Calculated properties

Formula & Symmetry & Method & Mean energy of a set of vacancies with the RPA's correction [eV] \\
\hline
cubic Mn$_2$CoAl & F$\bar{4}$3m & r²SCAN with the RPA's correction & 1.53 \\
TiPd2Zn & I4/mmm & r²SCAN with the RPA's correction & 1.40 \\
tetragonal PtCuAl$_4$ & P4/mmm & r²SCAN with the RPA's correction & 1.83 \\
Cu4Si & I4/m & r²SCAN with the RPA's correction & 0.73 \\
tetragonal TaCuGa$_2$ & P4/mmm & r²SCAN with the RPA's correction & 1.01 \\
γ′-Ni3Al & Pm-3m & r²SCAN with the RPA's correction & 1.82 \\
tetragonal Pd$_2$Be & I4/mmm & r²SCAN with the RPA's correction & 1.56 \\